Simulation summary

crystal  symmetry  case  method  remark  result  observed
GeSb2Te4  R-3m  neutral Te vacancy (next to 3 Ge and 3 Te), 28-atom cell  PBEsol  -  DOS near EF (about ±0.4 eV) 0.524 states/eV per atom  -
CuAl3  P4/mmm  Sn substituting for Al (next to 12 Al), 1 in 24  PBEsol  -  DOS near EF (about ±0.4 eV) 0.339 states/eV per atom  -
antiperovskite La3InC  -  sulfur replacing carbon, 12.5% S  PBEsol  -  DOS near EF (about ±0.4 eV) 0.722 states/eV per atom  -
Ba2Mg4PbSb3  #115  -  PW91  -  DOS near EF (about ±0.4 eV) 0.374 states/eV per atom  -
HfTa2Si6  #21  neutral hafnium-site vacancy, 36-atom cell  r2SCAN  -  DOS near EF (about ±0.4 eV) 0.262 states/eV per atom  -
In4B2P3As3  Cm  -  PBEsol  -  DOS near EF (about ±0.4 eV) 0.053 states/eV per atom  -
WVS2Te2  #187  antimony replacing tellurium, 25% Sb  LDA  -  DOS near EF (about ±0.4 eV) 0.442 states/eV per atom; spin polarization ratio near the Fermi energy -6.30 %; net spin magnetisation per cell 0.745 μ_B; highest spin moment of any atom 0.518 μ_B  -
HfTi7N4  Amm2  neutral Ti vacancy (site 3 of 4), 24-atom cell  r2SCAN  -  DOS near EF (about ±0.4 eV) 0.549 states/eV per atom  -
ZrTaC2  #123  neutral interstitial oxygen atom, 32-atom cell  LAK  -  DOS near EF (about ±0.4 eV) 0.226 states/eV per atom  -
Hf2SiAs3  P-4m2  Zr substituting for Hf, 25% Zr  LDA  -  DOS near EF (about ±0.4 eV) 0.302 states/eV per atom  -
tantalum carbide  #139  under -1.6% of biaxial strain in the (001) plane  SCAN  -  DOS near EF (about ±0.4 eV) 0.287 states/eV per atom  -
Cu6Ir3Pt  #187  lead replacing platinum, 25% Pb  PBEsol  -  DOS near EF (about ±0.4 eV) 0.772 states/eV per atom  -
SrSc2HfGe2  #107  -  PBE  doubtful: the average over energy may be far from the value at the Fermi level itself, and can even change the other way  DOS near EF (about ±0.4 eV) 0.995 states/eV per atom  -
IrNiSi2  #25  tin replacing silicon (site 4 of 6), 16.7% Sn  MS2  -  DOS near EF (about ±0.4 eV) 0.339 states/eV per atom  -
ordered W0.5Mo0.5N  #194  sulfur replacing nitrogen, 1 in 16  r2SCAN  -  DOS near EF (about ±0.4 eV) 0.417 states/eV per atom  -
NbSSe  -  phosphorus replacing selenium in a sheet, 14.3% P  r2SCAN  doubtful: the cells may differ in a second way, such as a distortion that only some of them made, so their differences needn't come from the stated change  DOS near EF (about ±0.4 eV) 0.557 states/eV per atom  -
ordered Hf0.25Zr0.5Ti0.25Si  #6  tantalum replacing zirconium (site 1 of 2), 12.5% Ta  PBE  -  DOS near EF (about ±0.4 eV) 0.349 states/eV per atom  -
L12 Ni3Fe  -  -  PBE  -  DOS near EF (about ±0.4 eV) 0.848 states/eV per atom; spin polarization ratio near the Fermi energy -59.58 %; highest spin moment of any atom 2.959 μ_B  ordered moment 3.1 μB (single crystal, for Fe, 300 K, atomically ordered, neutron scattering)
rock-salt niobium carbide  #225  tin replacing niobium, 1 in 16  PBEsol  -  DOS near EF (about ±0.4 eV) 0.368 states/eV per atom  -
Si2CGe  #156  neutral germanium antisite on the silicon site (4-fold site), 36-atom cell  optB88-vdW  -  DOS near EF (about ±0.4 eV) 0.176 states/eV per atom  -
ordered Hf0.5Ti1.5N  #38  tin replacing titanium (site 2 of 2), 16.7% Sn  r2SCAN  -  DOS near EF (about ±0.4 eV) 0.492 states/eV per atom  -
hcp ruthenium  #194  -  rev-vdW-DF2  -  DOS near EF (about ±0.4 eV) 0.782 states/eV per atom  -
MnZn5O6  P3m1  -  r2SCAN  -  DOS near EF (about ±0.4 eV) 0.042 states/eV per atom; spin polarization ratio near the Fermi energy 66.85 %; highest spin moment of any atom 4.427 μ_B  -
PtSe  #131  antimony replacing selenium, 1 in 16  PBEsol  -  DOS near EF (about ±0.4 eV) 0.413 states/eV per atom  -